Formula	Space group	System	Theory	Remark	E$_{surf}$ [J m⁻²]
Cu$_3$Ni$_7$(110) surface	C2/m, #12	10.1 Å film	r2SCAN meta-GGA	-	2.4
Al$_2$W$_3$Ti$_3$(10$\bar{1}$0) surface	R32, #155	4.1 Å film	r2SCAN+SOC	doubtful: it includes the strain energy of another functional's geometry	2.3
WTa$_{10}$(001) surface	C2/m, #12	18.5 Å film	HSE03	doubtful: it includes the strain energy of another functional's geometry	3.0
ZrNbMn2	Fm-3m	(110) surface, 6.5 Å film	r2SCAN meta-GGA	-	1.6
Ru$_2$HfSi$_2$(100) surface	I4/mmm, #139	6.1 Å film	DFT (PBEsol)	-	2.6
Pt$_5$Ti(100) surface	Cmmm, #65	9.7 Å film	MEAM (force field)	-	2.6
CuNb$_2$CS$_2$(11$\bar{2}$0) surface	P3m1, #156	10.0 Å film	HSE06 hybrid DFT	doubtful: it includes the strain energy of another functional's geometry	1.4
CdK$_2$O$_2$(010) surface	Pbcn, #60	9.2 Å film	DFT-LDA	-	0.7
GaCuPdLa(11$\bar{2}$0) surface	R3m, #160	6.5 Å film	HSE06 hybrid DFT	doubtful: it includes the strain energy of another functional's geometry	1.1
Cu$_2$MgGeSe$_4$(100) surface	I$\bar{4}$2m, #121	8.6 Å film	PET-OMat-S (machine-learned potential)	-	0.7
LuPb2	I4/mmm	(101) surface, 10.9 Å film	WC	doubtful: it includes the strain energy of another functional's geometry	0.8
Cu$_3$Ag$_2$Co$_2$(100) surface	C2/m, #12	8.5 Å film	r2SCAN meta-GGA	doubtful: it includes the strain energy of another functional's geometry	1.6
Pd8Zn2As	Immm	(001) surface, 19.7 Å film	r2SCAN+SOC	doubtful: it includes the strain energy of another functional's geometry	1.4
Al$_4$Ni$_2$ScCa(010) surface	Amm2, #38	4.0 Å film	DFT (PBEsol)	-	1.6
ordered Ca$_2$NCl$_{0.5}$I$_{0.5}$(11$\bar{2}$0) surface	R$\bar{3}$m, #166	9.2 Å film	r2SCAN+SOC	doubtful: it includes the strain energy of another functional's geometry	0.8
Ca8Rh	Fm-3m	(111) surface, 6.4 Å film	HSE06 hybrid DFT	doubtful: it includes the strain energy of another functional's geometry	0.4
PdPtFe$_2$(110) surface	P4/mmm, #123	9.5 Å film	HSE06 hybrid DFT	doubtful: it includes the strain energy of another functional's geometry	1.8
PdRu$_3$Zr$_2$Si$_3$(110) surface	Amm2, #38	3.5 Å film	r2SCAN meta-GGA	-	2.3
CdGa4Bi4S	R3m	(010) surface, 8.9 Å film	HSE06 hybrid DFT	doubtful: it includes the strain energy of another functional's geometry	0.3
PtFe$_2$Mn(100) surface	I4/mmm, #139	7.2 Å film	MS1	not the ground state; doubtful: it includes the strain energy of another functional's geometry	2.0
Au$_8$Ge(110) surface	I4/mmm, #139	18.5 Å film	r2SCAN meta-GGA	-	1.0
InAuPdY(110) surface	F$\bar{4}$3m, #216	9.6 Å film	r2SCAN+SOC	doubtful: it includes the strain energy of another functional's geometry	1.1
BaPtGa2	R-3m	(11-20) surface, 8.6 Å film	HISS+SOC	doubtful: it includes the strain energy of another functional's geometry	0.9
AlNi$_5$Pt$_6$(100) surface	C2/m, #12	12.9 Å film	HSE12	doubtful: it includes the strain energy of another functional's geometry	1.5